r2SCAN gives strontium at the hafnium position (SrHf) in monoclinic hafnium dioxide (P21/c) (net spin 0 μB at charge 0 and 1 μB at charge -1, in a metastable form at charge -1) (remark: one charge is never the lowest (negative U); the carrier changes its orbital on the way; one vibration describes it poorly; from an extrapolated curve; such barriers missed their lab check, and real ones can be far lower) a classical electron trapping barrier from configuration-coordinate potential energy curves, defect charge 0 before capture of 0.01 eV and a non-radiative electron-capture barrier by Marcus theory, starting from charge state 0 of 0.01 eV.